At the r2SCAN shifted to the HSE06 gap level, RbK3Mo2O8 (P-3m1) shows a n$_{o}$(589 nm) of 1.74 and a refractive index at 589 nm for light polarized along c of 1.77.

At the r²SCAN level, monoclinic Ag2Mo2O7 (P21/c) shows a hole eff. mass (9° from a) of 1.4 m_e, a hole eff. mass (9° from ab-plane normal) of 5.9 m_e and a b-axis hole effective mass of 6.3 m_e.

According to HSE, K2TiI2Br4 (C2/m) has a calculated minimum direct energy gap of 2.29 eV, a calculated E$_{g}$ (with SOC) of 2.03 eV and a calculated minimum direct band gap with spin-orbit coupling of 2.04 eV.

At the r²SCAN level, intermetallic Y$_{2}$Au$_{6}$Ga (P-3m1) shows a ρλ along the worst axis of 18.4 ×10⁻¹⁶ Ω m².

According to r²SCAN, Y₂ScAlS₆ (R3) has a shear modulus μ of 31.9 GPa, a modulus of elasticity of 84.3 GPa, a ν of 0.32, a calculated density of 3.36 g/cm^3, a bulk modulus of 77.1 GPa and an A$_{U}$ of 0.20.

At the r²SCAN level, intermetallic TiAg$_{2}$ (P6/mmm) shows a bare conduction-electron plasma energy E$_{p}$ of 4.75 eV, a minimum unscreened plasma energy over polarizations of 4.19 eV, a ħω of the lowest plasmon of 10.12 eV, a plasmonic figure of merit −ε′/ε″ at 633 nm of 0.64, a total solar absorptance of an opaque surface of 39 % and a visible light transmittance of a 10 nm film of 29 %.

According to r²SCAN, Lu11Y5O24 (P1) has a m$_{e}$* of 0.49 m_e.

At the r²SCAN level, Ba3Sr3InGa2 (P-62m) shows an electron occupation of the 4s subshell per gallium atom of 1.7, an occupied Ga 4s band center relative to the Fermi level of -5.48 eV, an electron occupation of the 4p subshell per gallium atom of 3.3 and an occupied Ga 4p band center relative to the Fermi level of -0.76 eV.

According to r²SCAN, the lanthanum palladium rhodium oxide La$_{2}$PdRhO$_{6}$ (C2/m) has an average atomic basin volume of lanthanum from Bader analysis of 18.0 Å³, an average atomic basin volume of palladium from Bader analysis of 15.7 Å³, an average atomic basin volume of rhodium from Bader analysis of 11.2 Å³ and an average atomic basin volume of oxygen from Bader analysis of 11.8 Å³.

According to r2SCAN+rVV10, C7H7N3O2S (P-1) has an electron occupation of the 2p subshell per carbon atom of 2.6, a DOS-weighted average of E − E$_{VBM}$ over occupied C 2p states of -5.16 eV, an electron occupation of the 1s subshell per hydrogen atom of 0.6, a DOS-weighted average of E − E$_{VBM}$ over occupied H 1s states of -6.72 eV, an electron occupation of the 2p subshell per oxygen atom of 4.4 and a DOS-weighted average of E − E$_{VBM}$ over occupied O 2p states of -3.82 eV.

At the r²SCAN level, Pd$_{8}$As$_{2}$Se (C2/m) shows a bare conduction-electron plasma energy E$_{p}$ of 3.79 eV, a minimum unscreened plasma energy over polarizations of 3.08 eV, a plasmonic figure of merit −ε′/ε″ at 633 nm of 0.19, a total solar absorptance of an opaque surface of 41 %, a visible light transmittance of a 10 nm film of 29 % and a hyperbolic bandwidth of 0.00 eV.

At the r²SCAN level, intermetallic YPdAl (Pbcm) shows an avg. Bader charge (Y) of 1.62 e, an avg. Bader charge (Pd) of -2.25 e and an avg. Bader charge (Al) of 0.63 e.